{"formula": "cobalt nickel silicide (CoNi2Si6)", "sg": "Immm, #71", "xc": "rSCAN", "density of electronic states g(E) within roughly 0.4 eV on either side of the Fermi level [states/eV per atom]": 0.156}
{"formula": "AgHF2 (10-10)", "sg": "R-3m, #166", "case": "6.7 Å film", "xc": "r2SCAN meta-GGA", "conduction band minimum below the vacuum level [eV]": 5.49}
{"formula": "Ag-Cu-Sn compound Ag5CuSn2", "sg": "Pm, #6", "xc": "r2SCAN meta-GGA", "E_form [eV per atom]": 0.06}
{"formula": "tantalum nitride (TaN)", "sg": "P-62m, #189", "xc": "DFT (PBEsol)", "E_form [eV per atom]": -1.39, "experiment": "TaN (hexagonal): formation enthalpy = -252.5 kJ/mol"}
{"formula": "bcc Li", "case": "La substitutional (LaLi), 1 in 54", "xc": "PW91", "ΔE_sub [eV]": 0.84}
{"formula": "GaAl4As3Sb2", "sg": "R3m", "xc": "DFT (PBEsol)", "frequency of the lowest Γ-point optical mode (negative values denote imaginary frequencies) [cm⁻¹]": 38.52}
{"formula": "TiNbSi4", "sg": "F222", "case": "(110) surface, 8.3 Å film", "xc": "PW91", "remark": "doubtful: it includes the strain energy of another functional's geometry", "surface energy [J m⁻²]": 2.30}
{"formula": "rock-salt ScC", "case": "neutral H interstitial (H_i), 54-atom cell, Sc-rich", "xc": "PET-OMAD-S (machine-learned potential)", "energy of formation [eV]": -0.82}
{"formula": "tungsten molybdenum sulfide (WMoS4)", "case": "Ga-on-W substitution (GaW) in a sheet, 16.7% Ga", "xc": "HSE06 hybrid DFT", "computed E_gap (HOMO-LUMO) [eV]": 0.854, "max. atomic spin moment m_s [μ_B]": 0.509}
{"formula": "ScInGaAlS6", "sg": "R3", "case": "Sn substituting for Ga, 1 in 4", "xc": "HSE06 hybrid DFT", "computed maximum gap around the Fermi energy [eV]": 1.439, "computed E_gap (HOMO-LUMO) [eV]": 0.267, "net spin magnetization integrated over the cell [μ_B]": 1, "max. atomic spin moment m_s [μ_B]": 0.245}
{"formula": "titanium niobium tantalum carbide (TiNb2TaC4)", "sg": "P2/m, #10", "case": "neutral Ta vacancy (VTa), 32-atom cell, from the pure elements", "xc": "DFT (PBEsol)", "energy of formation [eV]": 5.91}
{"formula": "Ge11Si", "sg": "P1, #1", "case": "neutral Ge vacancy (VGe) (site 7 of 11), 24-atom cell, Si-rich", "xc": "PET-MAD-S 1.6 (machine-learned potential)", "energy of formation [eV]": 2.59}
{"formula": "Nb2CAs MAX phase", "sg": "P6_3/mmc, #194", "case": "neutral antisite As on the C sublattice (AsC), 32-atom cell, from the pure elements", "xc": "r2SCAN+rVV10", "energy of formation [eV]": 2.17}
{"formula": "rock-salt ZrC", "sg": "Fm-3m", "xc": "DFT-LDA", "density of electronic states g(E) within roughly 0.4 eV on either side of the Fermi level [states/eV per atom]": 0.158}
{"formula": "SiC3", "sg": "Cc, #9", "xc": "DFT (PBE)", "V/N [Å³/atom]": 7.5}
{"formula": "aluminum indium nitride (AlInN2)", "sg": "P4/mmm, #123", "case": "(110) face, 6.6 Å film", "xc": "revTPSS", "conduction band minimum below the vacuum level [eV]": 3.30}
{"formula": "magnesium zinc oxide (MgZn5O6)", "sg": "P31m, #157", "case": "(10-10) face, 4.9 Å film", "xc": "DFT (PBE)", "conduction band minimum below the vacuum level [eV]": 4.27}
{"formula": "indium gallium nitride (InGa5N6)", "sg": "P3m1, #156", "case": "neutral N vacancy (VN) (site 1 of 6), 36-atom cell, from the pure elements", "xc": "DFT-LDA", "remark": "doubtful: it includes the strain energy of another functional's geometry", "energy of formation [eV]": 4.59}
{"formula": "TiNbAl6", "sg": "C2/m", "case": "neutral H interstitial, 24-atom cell, from the pure elements", "xc": "PET-OMat-S (machine-learned potential)", "energy of formation [eV]": 0.32}
{"formula": "yttrium scandium aluminum nitride (Y2ScAlN4)", "sg": "Cm, #8", "xc": "DFT (PBEsol)", "V/N [Å³/atom]": 14.7}
{"formula": "Fe-Co compound Fe3Co", "sg": "Cmmm, #65", "case": "(010) face, 6.0 Å film", "xc": "r2SCAN meta-GGA", "magnetic moment per atom [μ_B/atom]": 2.56}
{"formula": "cadmium tin sulfide (CdSnS2)", "sg": "R3m, #160", "case": "isolated sheet, 3 layers", "xc": "PBE+D3(BJ)", "remark": "doubtful", "work function Φ [eV]": 4.46}
{"formula": "strontium titanium ruthenium oxide (Sr2TiRuO6)", "sg": "I4/m, #87", "xc": "DFT (PBEsol)", "density of electronic states g(E) within roughly 0.4 eV on either side of the Fermi level [states/eV per atom]": 0.303, "degree of spin polarisation around E_F [%]": -42.87, "max. atomic spin moment m_s [μ_B]": 1.288}
{"formula": "Sb2S3", "sg": "C2/m, #12", "case": "isolated sheet, 2 layers", "xc": "RPBE+D3", "conduction band minimum below the vacuum level [eV]": 4.58}
{"formula": "Pd-Ni-Sn compound PdNiSn2", "sg": "Pmn2_1, #31", "case": "(100) face, 3.9 Å film", "xc": "DFT (PBEsol)", "work function Φ [eV]": 4.47}
{"formula": "lanthanum titanium germanide (LaTiGe2)", "sg": "Cmcm, #63", "case": "(001) face, 8.3 Å film", "xc": "DFT (PBE)", "work function Φ [eV]": 3.25}
{"formula": "Pt-Ni compound PtNi2", "sg": "I4/mmm, #139", "xc": "DFT (PBE)", "density of electronic states g(E) within roughly 0.2 eV on either side of the Fermi level [states/eV per atom]": 1.400, "⟨v_F⟩ [10⁵ m/s]": 3.086, "degree of spin polarisation around E_F [%]": -67.28, "max. atomic spin moment m_s [μ_B]": 0.682}
{"formula": "WGeSi", "sg": "I4mm", "case": "Mo substituting for W, 1 in 9", "xc": "PET-MAD-S 1.6 (machine-learned potential)", "ΔE_sub [eV]": -0.58}
{"formula": "Sn2GeSe6", "case": "isolated sheet", "xc": "MACE-MPA-0 (machine-learned potential)", "E_form [eV per atom]": -0.27}
{"formula": "manganese silicide (MnSi2)", "sg": "I4/mcm, #140", "case": "(101) face, 3.6 Å film", "xc": "DFT (PBE)", "remark": "doubtful", "work function Φ [eV]": 4.65}
{"formula": "dhcp La (0001)", "case": "21.2 Å film", "xc": "DFT (PBE)", "surface energy [J m⁻²]": 0.68}
{"formula": "sodium manganese phosphide (NaMnP)", "sg": "P4/nmm, #129", "xc": "PET-OMat-S (machine-learned potential)", "V/N [Å³/atom]": 16.7}